{"formula": "NaBeVSe₃", "sg": "Cmcm, no. 63", "xc": "r2SCAN", "heat of formation [eV/atom]": -1.03}
{"formula": "BaCuGa₃", "sg": "Cmcm, no. 63", "xc": "r2SCAN", "first-neighbor distance r(Cu–Ga) [Å]": 2.56, "first-neighbor distance r(Ba–Ga) [Å]": 3.32}
{"formula": "ScZrCo4", "sg": "F-43m", "xc": "r2SCAN", "site-averaged Co spin moment (incl. induced contributions) [Bohr magnetons]": 0.94}
{"formula": "BaMg₃Zn₂", "sg": "C2/m, no. 12", "xc": "r2SCAN", "product of resistivity and electron mean free path along the least favourable axis [×10⁻¹⁶ Ω m²]": 36.2}
{"formula": "SrIn₃Ga", "sg": "I4mm, no. 107", "xc": "r2SCAN", "free-carrier plasma frequency [eV]": 4.21, "rms Fermi velocity ⟨v_F²⟩^(1/2) [×10⁵ m/s]": 9.40, "resistivity–mean free path product (ρλ) [×10⁻¹⁶ Ω m²]": 27.9, "ħω_p,min [eV]": 2.79, "max. plasma freq. [eV]": 4.77, "electrical resistivity times electron mean free path (ρ·λ) for transport along the best axis [×10⁻¹⁶ Ω m²]": 22.4}
{"formula": "HoSCl", "sg": "Pmmn, no. 59", "xc": "r2SCAN+rVV10", "remark": "4f levels left out", "theoretical direct band gap [eV]": 3.19}
{"formula": "Pd₂MnAl", "sg": "P4/mmm, no. 123", "xc": "r2SCAN", "real part of the dielectric constant at a wavelength of 633 nm": -1.3, "imaginary part of the relative permittivity at 633 nm": 13}
{"formula": "NbCoGe", "sg": "F4̄3m, no. 216", "xc": "r2SCAN", "K/G": 1.80, "longitudinal speed of sound [km s⁻¹]": 6.44, "transverse elastic wave velocity v_t [km s⁻¹]": 3.64, "v_m [km s⁻¹]": 4.05, "Debye temperature (Θ_D) [K]": 486, "minimum lattice thermal conductivity [W/(m·K)]": 1.2}